Simulation summary

hexagonal Ti<sub>2</sub>InN [P6<sub>3</sub>/mmc]
functional: isotropic Eliashberg theory in r2SCAN
isotropic Eliashberg T<sub>c</sub>: 1.0 K
expt.: superconducting temperature 7.3 K (Cr2AlC type, polycrystal, resistivity)

Ba3O2Cl [P-3m1]
functional: isotropic Eliashberg theory in r2SCAN
isotropic Eliashberg T<sub>c</sub>: 0.9 K

TiSi2-type titanium digermanide
functional: isotropic Eliashberg theory in PBEsol
isotropic Eliashberg T<sub>c</sub>: 0.0 K

tetragonal MgZr<sub>3</sub>Zn<sub>4</sub> [I4/mmm]
functional: isotropic Eliashberg theory in r2SCAN
isotropic Eliashberg T<sub>c</sub>: 0.0 K

Zr2AlN [P63/mmc]
functional: isotropic Eliashberg theory in r2SCAN
isotropic Eliashberg T<sub>c</sub>: 0.3 K

epsilon-FeSi-type nickel monosilicide
functional: isotropic Eliashberg theory in r2SCAN
isotropic Eliashberg T<sub>c</sub>: 0.0 K

tetragonal MgZr<sub>4</sub>N<sub>5</sub> [I4/m]
functional: isotropic Eliashberg theory in r2SCAN
isotropic Eliashberg T<sub>c</sub>: 2.7 K

Zr4N3 [R-3m]
functional: isotropic Eliashberg theory in r2SCAN
isotropic Eliashberg T<sub>c</sub>: 6.4 K

cubic Pt<sub>7</sub>In [Fm-3m]
functional: isotropic Eliashberg theory in r2SCAN
isotropic Eliashberg T<sub>c</sub>: 0.5 K

rhombohedral Sc<sub>2</sub>N [R-3m]
functional: isotropic Eliashberg theory in r2SCAN
isotropic Eliashberg T<sub>c</sub>: 0.4 K

cubic BaSmAl<sub>4</sub> [F-43m]
functional: isotropic Eliashberg theory in PBEsol
isotropic Eliashberg T<sub>c</sub>: 1.0 K

cubic ScZr<sub>6</sub>N<sub>8</sub> [Fm-3m]
functional: isotropic Eliashberg theory in r2SCAN
isotropic Eliashberg T<sub>c</sub>: 1.9 K

Ti6Si2B [P-62m]
functional: isotropic Eliashberg theory in r2SCAN
isotropic Eliashberg T<sub>c</sub>: 0.0 K

orthorhombic scandium monogermanide [Cmcm]
functional: isotropic Eliashberg theory in r2SCAN
isotropic Eliashberg T<sub>c</sub>: 0.0 K

Y4GaS3 [I4/mmm]
functional: isotropic Eliashberg theory in r2SCAN
isotropic Eliashberg T<sub>c</sub>: 0.0 K

tetragonal CaPd<sub>4</sub>P<sub>2</sub> [P4<sub>2</sub>/mnm]
functional: isotropic Eliashberg theory in PBEsol
isotropic Eliashberg T<sub>c</sub>: 0.8 K

orthorhombic TiCuSi [Pnma]
functional: isotropic Eliashberg theory in r2SCAN
isotropic Eliashberg T<sub>c</sub>: 0.0 K